B2GP-PLYP-D3(BJ)//ωB97X-D3(BJ) gives dissociative electron attachment to gas-phase SiCl3(OAc) yielding Cl⁻ and SiCl2(OAc) (remark: not checked against measurements) a thermochemical threshold at 0 K of 1.18 eV. LAK + Boltzmann transport with a constant mean free path predicts that GePdZr (space group Pnma) (r2SCAN structure, axes b < a < c) (remark: not checked against measurements; its Fermi surface is small, so slight doping could change this greatly) has a transverse orbital magnetoresistance ratio averaged over three axes for field times mean free path of 100 T nm of 5.5 %, a transverse orbital magnetoresistance ratio averaged over three axes for field times mean free path of 1000 T nm of 180 %, a relative resistivity change from orbital motion in a longitudinal magnetic field, averaged over three axes at Bℓ = 100 T nm of 0.90 % and a relative resistivity change from orbital motion in a longitudinal magnetic field, averaged over three axes at Bℓ = 1000 T nm of 15 %. r²SCAN gives interstitial O in a stack of monoclinic HfO2(010) between Mo(110) electrodes with 5.6 more O per nm² (1.5 Å from the electrode's outer plane at interface 2, 9.4×10¹³ per cm²) (remark: one site in one model) a defect-to-electrode electron transfer (Bader charge analysis) of -0.92, a closest-neighbor bond length of the O atom, to Hf of 1.98 Å and a Bader partial charge of O of -1.20 e. HSE06 (partly with r²SCAN force constants) + T-matrix and Boltzmann transport predicts that Be on Si's site in 4H-SiC (space group P63mc) (4H polytype, hexagonal (h) Si site, charge -2, no free-carrier scattering, 1e20 defects/cm³) (remark: the same calculation in r2SCAN missed its lab check on dopants that give free carriers; the defect's scattering is probably a little low; the change in the bonds probably reaches beyond the atoms calculated) has an average defect scattering rate of 2 THz phonons from the force-constant difference alone of 0.028 ns⁻¹, an average defect scattering rate of 3 THz phonons from the force-constant difference alone of 0.15 ns⁻¹, an average defect scattering rate of 4 THz phonons from the force-constant difference alone of 0.54 ns⁻¹, an average defect scattering rate of 6 THz phonons from the force-constant difference alone of 4.6 ns⁻¹, an average defect scattering rate of 8 THz phonons from the force-constant difference alone of 51 ns⁻¹ and an average defect scattering rate of 12 THz phonons from the force-constant difference alone of 88 ns⁻¹. DD-r²SCAN + one-dimensional multiphonon theory with HSE06 coupling gives a cobalt interstitial in m-hafnium(IV) oxide (net spin 1 μB at charge -2 and 0 μB at charge -3) (remark: one charge is never the lowest (negative U); may be a broken-symmetry spin state; other routes probably dominate; such values missed their lab check badly, and real capture can be far faster) a σn(T = 300 K) for direct multiphonon capture of an electron at a defect of charge -2 of 9e-21 cm². optB88-vdW//rev-vdW-DF2 predicts that MoI4* → MoI3* + I* on the Si-terminated tetragonal MoSi2(112) surface (remark: the same calculation in rev-vdW-DF2 missed its lab check; it probably has a faster way to split; no saddle, as the path falls straight to the products; further bonds break past the saddle) has a maximum energy along the proposed reaction path, relative to the adsorbed reactant of 0.00 eV and an apparent activation energy along the proposed path, relative to the reactant in the gas phase of -3.39 eV. r²SCAN-D4//ωB97X-D3(BJ) predicts that the product complex of the gas-phase ligand exchange Rh(CH2CHCH2)(CO)2 + SiH3N(CH3)2 → Rh(N(CH3)2)(CO)2 + SiH3CH2CHCH2 (singlet) (remark: not checked against measurements) has a ΔH(298 K) relative to separated reactants of 84.0 kJ/mol. LDA gives wurtzite AlN with B on 8.33% of the cation sites ((0001) film at +2% biaxial strain, one quasi-random Al44B4N48 cell) (remark: not checked against measurements) a lattice parameter a of 3.107 Å and a cell parameter c of 4.813 Å. r²SCAN predicts that an O atom (of a hydroxyl; neighbours Ga at 1.88 Å (which has 4 O), Ga at 1.96 Å (4 O); H at 0.991 Å; 0.99 Å from the defect) at interstitial H (charge +1; as a hydroxyl; nearest metals Ga at 2.4 Å, Ga at 2.4 Å, In at 2.9 Å, In at 3.1 Å and Ga at 3.1 Å) in amorphous indium gallium zinc oxide with an atomic ratio of In:Ga:Zn = 2:2:1 (remark: such values missed their lab check; a learned potential made the glass) has a ¹⁷O QCC (C_Q) of 6.73 MHz and an EFG asymmetry parameter η of 0.69. r²SCAN predicts that interstitial H in diamond cubic Si (space group Fd-3m) (charge -1, C3v symmetry, atom: the defect's H, with 1 Si as neighbours) (remark: may depend on the cell's size and k-points) has an on-site force constant along the stiffest axis (all other atoms fixed) of 4.47 eV/Å², a second-largest eigenvalue of the single-atom Hessian (all other atoms frozen) of 2.04 eV/Å², a self-force constant along the softest principal axis with the rest of the lattice frozen of 2.04 eV/Å² and a harmonic zero-point energy difference (H minus D) of 46 meV. HSE06 on r²SCAN+rVV10 geometries gives polar orthorhombic (Pca21) ZrO2 with Ti on 6.25% of the cation sites (clamped to the polar phase's (111) plane at +2% biaxial strain, in its own lowest orientation, one quasi-random Zr30Ti2O64 cell) (remark: not checked against measurements) a theoretical band gap (counting any defect levels) of 4.72 eV. HSE06 (relaxed in HSE06) predicts that interstitial H in amorphous In-Ga-Zn oxide (In:Ga:Zn = 10:1:1) (177-atom sample no. 2) (remark: a learned potential made the glass; the activation energy is too high, to judge by measurements) has a migration energy for long-range transport measured from the global-minimum site, charge state +1 of 1.71 eV. rev-vdW-DF2 gives the reaction CCHCHCHCHC* → CCHCHCCHC* + H* on Si-terminated C54-TiSi2(111) (remark: the surface itself rearranges; the barrier may be far too high, as the path may not begin at the reactant's lowest pose) a carbon-hydrogen distance in the activated complex (bond being broken) of 1.54 Å, a magnitude of the imaginary frequency at the transition state in the rigid-slab approximation of 974 cm-1, a net Bader charge on the adsorbate in the activated complex of -3.97 e and a change in forward activation energy on including zero-point energy of -0.15 eV. PBEsol gives the band of the Si-I stretch of I bonded to Si (mixed with the skeletal bend at SiH2 bonded to I and N; one mode per cell) at the reacting site after the step N-H* + SiH2I2 → N-SiH2I* + HI on (0001)-oriented β-Si3N4 with 6.0 NH2 and 6.0 NH surface species per nm² (1.5 nm² cell) (remark: such values missed their lab check in r2SCAN+rVV10; the product may have lower forms; less sure, as it couples to atoms that were held) a wave number (harmonic) of 336 cm-1. HSE06 + Boltzmann transport with a constant mean free path predicts that CuHf2Sb3 (space group P-4m2) (r2SCAN structure) (remark: the same calculation in r2SCAN missed its lab check; so anisotropic that a polycrystal's value can lie far from the mean) has an apparent carrier density 1/(e·abs(⟨RH⟩)) at 295 K of 2.02 ×10²² cm⁻³ and a Hall mobility per nm of mean free path at 295 K of 1.46 cm²/Vs. LAK predicts that interstitial O atom in a symmetric W(110)/amorphous Al2O3/W(110) structure (2.2 Å from the electrode's outer plane at interface 1, 8.8×10¹³ per cm²) (remark: one site in one model; includes a wider rearrangement of the stack; not checked against measurements) has an E_form (EF = electrode Fermi level, μ referenced to molecular O2) of -4.94 eV.